Calculations on a surface Hf atom (bonded to 6 O, and to O of the adsorbate; 1.8 Å below the adsorbate-free surface's top heavy atom) beside intact adsorbed SiMe3(OH) on hydroxylated monoclinic HfO₂ (-111) facet with 2.3 terminal OH and 2.3 μ-OH groups per nm² (at a coverage of 0.76/nm²) with r2SCAN+rVV10 yield a shortest bond length Hf-O of 2.07 Å, a longest bond length Hf-O of 2.26 Å and a bond length Hf-O (to the adsorbate) of 2.26 Å.